First-principles data

When a Ga atom (bonded to 4 O; to 5 O without the defect; 2.26 Å from the defect) at an O vacancy with one H 2.4 Å away (charge -1; as H on metal; the missing O was bonded to 1 In and 2 Ga; the metals nearest to the vacant site are Ga at 1.3 Å, In at 1.9 Å, Ga at 2.2 Å, Ga at 3.6 Å and In at 3.6 Å) in amorphous In-Ga oxide (In:Ga = 1:1) is calculated with HSE06 on r2SCAN geometries (remark: such values missed their lab check; a learned potential made the glass; metals trap two of the electrons, and in HSE06 such forms are almost never as stable as charge +1; the sign means little, as η is near 1), the gallium-71 quadrupolar coupling C_Q is -9.8 MHz.